Sc-doped wurtzite AlN with Sc on 50% of cation sites, (0001) film biaxially strained by +1%, one Al24Sc24N48 SQS, P reversal in 48 f.u., lowest path found, path unconstrained by HSE06 on r2SCAN+rVV10 geometries → calculated band gap (at the transition state) 2.55 eV
gaseous MnMe(CO)3, name: tricarbonyl(methyl)manganese by ωB97M-V//ωB97X-D3(BJ) (remark: a ground state's spin is unsure) → Mn 3d share of the orbital emptied by vertical ionization 78 %, O 2p share of the orbital emptied by vertical ionization 11 %, C 2p share of the orbital emptied by vertical ionization 9 %, root-mean-square radius of the orbital emptied by vertical ionization 1.4 Å
bare W(110), bis(diethylamino)silane adsorbed on a full inhibitor layer of aniline (bound by aniline → C6H6N* + ½ H2; 2.0 per nm²), less one molecule per cell,, 1.48 nm² cell by r2SCAN+rVV10 → shortest distance from the molecule's H to the surface's W 1.81 Å, shortest distance from the molecule's Si to the surface's W 2.52 Å, height of the precursor's Si above the undisturbed layer's top heavy atom -0.4 Å, net Bader charge of the adsorbed molecule -0.72 e
a-WO3 surface (4.1 OH nm⁻²) representing the native oxide of tungsten, HfCl4 adsorbed on a full inhibitor layer of acetic acid (bound by AcOH + OH* → C2H3O2* + H2O; 3.4 per nm²), less one molecule per cell,, lateral cell area: 1.46 nm² by r2SCAN+rVV10 (remark: not checked against measurements; a structure isn't fully relaxed; one patch of a glass that a learned potential made) → molecular adsorption energy (negative if bound) -1.51 eV
Ru(0001)-(2×2) with 0.25 ML of O in hcp sites, C atom (in CH3Ga; bonded to 3 H and Ga) of reacted GaMe3 (split into CH3Ga (on Ru) and 2 × CH3 (on Ru)), surface coverage 0.99 nm⁻² by RPBE ΔSCF on r2SCAN+rVV10 geometries (remark: its lab check passed, but had no case like this; other products may be lower) → core-level C 1s binding energy (from the Fermi level, calibrated to one measured line) 283.76 eV
gaseous MeSH, name: methanethiol by ωB97X-D3(BJ) → Hirshfeld charge on the CH3 group 0.03 e, Hirshfeld charge on the SH group -0.03 e
α-cristobalite SiO2(101) with 4.9 Q³ silanols/nm², surface O atom (bonded to Si, and to Hf of the adsorbate; 0.4 Å below the adsorbate-free surface's top heavy atom) beside the adsorbed product of the step Hf-O-H* + InMe3 → Hf-O-InMe2* + CH4 (earlier: HfCl4 binds at O-H and loses Cl as HCl, then H2O replaces the grafted group's Cl with OH, releasing HCl (three times)), surface coverage 0.61 nm⁻² by HSE06 ΔSCF on r2SCAN+rVV10 geometries (remark: its lab check passed, but had no case like this; the product may have lower forms) → core-level O 1s binding energy (from the vacuum level of the adsorbate-free surface, calibrated to one measured line) 537.11 eV, core-level O 1s binding-energy shift (relative to the substrate's own line) -0.84 eV
atomic H coadsorbed with 7.1 preadsorbed CH3 per nm² on Mo(110), simulation cell of 1.12 nm² in the surface plane by r2SCAN+rVV10//rev-vdW-DF2 (remark: the same calculation in rev-vdW-DF2 missed its lab check on clean surfaces) → formation energy (against H2(g)) -0.70 eV, change in adsorption energy from the clean surface (positive if weaker) 0.12 eV
zinc-blende SiC (3C, F-43m) with 6.25% Te substitution on the C sublattice (3.0×10²¹ dopants/cm³), periodic dopants in the neutral charge state, lattice vectors of the r2SCAN-relaxed undoped host, spin-orbit effects omitted by LAK on r2SCAN geometries (remark: not checked against measurements) → shift of the valence band edge on doping (aligned at the host's cores) 0.211 eV, spectral weight kept by the valence band edge 76 %, share of the valence band edge on Te 21 %, shift of the conduction band edge on doping (aligned at the host's cores) -0.513 eV, spectral weight kept by the conduction band edge 96 %, share of the conduction band edge on Te 7.5 %
amorphous form of InGaZnO4, Ga atom (with a share of the trapped electrons; neighbours O at 1.89, 1.90 and 1.91 Å; nearest metal Zn at 2.46 Å; 2.65 Å from the defect) at interstitial H (charge -1; as a hydroxyl; nearest metals In at 2.6 Å, Zn at 2.6 Å, Ga at 2.7 Å, In at 2.7 Å and In at 2.7 Å) by LAK on r2SCAN geometries (remark: such values missed their lab check; a learned potential made the glass; metals trap two of the electrons, and in HSE06 such forms are almost never as stable as charge +1) → quadrupole coupling C_Q of ⁷¹Ga -21.6 MHz, field-gradient asymmetry η 0.45
wurtzite GaN with B on 16.7% of the cation sites, (0001) film at -1% biaxial strain, one quasi-random Ga40B8N48 cell, single domain by r2SCAN+rVV10 (remark: functionals disagree widely) → clamped-ion piezoelectric constant e33 -0.93 C/m², internal-strain part of the piezoelectric constant e33 0.89 C/m²
B4C (Cm), interstitial Co, in the growth that favours it most, with chemical potentials relative to the elements of -0.45 eV for Co by r2SCAN with HSE06 band edges (remark: a lower state may be missing; not checked against measurements) → formation energy with Fermi level at valence band top (charge +2) 1.63 eV, formation energy with Fermi level at valence band top (charge +1) 2.15 eV, formation energy with Fermi level at valence band top (charge 0) 3.72 eV, formation energy with Fermi level at valence band top (charge -1) 6.18 eV, formation energy with Fermi level in mid gap 3.72 eV
gaseous tBuI⁺, doublet, cation of: tert-butyl iodide by ωB97X-D3(BJ) → zero-point energy 3.294 eV
amorphous Ta2O5 network, reaction Ta-O + H2 → Ta-H + H-O of one molecule with one Ta-O bond, one typical bond, r = 1.95 Å, θ(Ta–O–Ta) = 145°, nearest neighbors of attacked Ta: 6 O, of leaving O: 2 Ta by r2SCAN+rVV10 (remark: a learned potential made the glass; reducing the cations instead may be far more favourable; the attacked bond doesn't fully break) → calculated gap of the cell at Γ (in the product) 3.12 eV
orthorhombic SrCd2 (Imma), r2SCAN-optimized geometry with lattice parameters a < b < c by DFT-HSE06 → ballistic conductance per area (across the (001) plane) 0.376 ×10¹⁵ S/m², ballistic conductance per area (across the (100) plane) 0.389 ×10¹⁵ S/m², ballistic conductance per area (across the (010) plane) 0.370 ×10¹⁵ S/m², ballistic conductance per area (across the (110) plane) 0.382 ×10¹⁵ S/m², ballistic conductance per area (across the (101) plane) 0.389 ×10¹⁵ S/m², ballistic conductance per area (across the (011) plane) 0.376 ×10¹⁵ S/m²
CH3CH2CH2CH3(a) → CH3CH2CH2CH2(a) + H(a) on NiAl(110)-Al/Ni by harmonic transition-state theory on optB88-vdW//rev-vdW-DF2 (remark: the same calculation in rev-vdW-DF2 missed its lab check on barriers) → log10 of the forward rate constant in s⁻¹ (200 °C) -2.1, log10 of the forward rate constant in s⁻¹ (300 °C) 0.4, log10 of the forward rate constant in s⁻¹ (400 °C) 2.1, log10 of the backward rate constant in s⁻¹ (300 °C, per site at unit coverages) 7.7, log10 of the reaction probability per collision from the gas (300 °C) -11.4